DFT results

Compound; Symmetry; Functional; Remark; Result; measured
CuO; P6222; r2SCAN+U; -; "largest atomic magnetic moment 0.61 μ_B; net magnetization 0.00 T; energy by which FM order is favored over the best competing order -68 meV per magnetic atom"; CuO (phase not stated): ordered moment = 0.68 μB (for Cu, very low temperature)
Sn2GaNiCo2; Cmmm; r²SCAN; -; "largest atomic magnetic moment 1.15 μ_B; net magnetization 0.00 T; magnitude of the spin polarization at the Fermi level 0.00 %; energy by which FM order is favored over the best competing order -39 meV per magnetic atom"; -
Cr2BiGdO6; Pmn21; r²SCAN; the magnetic order is undecided; "largest atomic magnetic moment 6.86 μ_B; net magnetization 0.00 T; energy by which FM order is favored over the best competing order -31 meV per magnetic atom"; -
Ni2FeO4; Cmmm; r²SCAN; -; "largest atomic magnetic moment 1.79 μ_B; net magnetization 0.00 T; energy by which FM order is favored over the best competing order -136 meV per magnetic atom"; -
Nb2Ti; Fmmm; r²SCAN; -; "largest atomic magnetic moment 0.55 μ_B; net magnetization 0.00 T; magnitude of the spin polarization at the Fermi level 0.00 %; energy by which FM order is favored over the best competing order -7 meV per magnetic atom"; -
NbIrRbO6; Cm; r²SCAN; -; "largest atomic magnetic moment 1.00 μ_B; net magnetization 0.00 T; energy by which FM order is favored over the best competing order -19 meV per magnetic atom"; -
Ni2CoH4; P4/mmm; r²SCAN; -; "largest atomic magnetic moment 1.32 μ_B; net magnetization 0.00 T; magnitude of the spin polarization at the Fermi level 0.00 %; energy by which FM order is favored over the best competing order -16.8 meV per magnetic atom"; -
MoTaO4; Cmmm; r2SCAN+U; -; "largest atomic magnetic moment 1.72 μ_B; net magnetization 0.00 T; energy by which FM order is favored over the best competing order -72 meV per magnetic atom"; -